the product complex of the gas-phase ligand exchange Nb(CH3O)5 + AlCl3 → Nb(CH3O)4Cl + Al(CH3O)Cl2, singlet
functional: ωB97X-D3(BJ)
separation of the aluminum and oxygen atoms between which the reaction forms a bond: 1.79 Å
Mayer bond order (MBO) of the Al–O bond created during the reaction: 0.74